First-principles data

| crystal | system | theory | remark | O 1s XPS binding energy shift vs. the mean over O atoms in the defect-free film [eV] |
|---|---|---|---|---|
| amorphous In-Ga mixed oxide with a molar In-to-Ga ratio of 3:1 | O atom (neighbours Ga at 1.85 Å (which has 4 O), In at 2.08 Å (6 O), In at 2.16 Å (6 O)), defect-free, quenched sample 6 | LAK ΔSCF on r2SCAN geometries | not checked against measurements; a learned potential made the glass | 0.18 |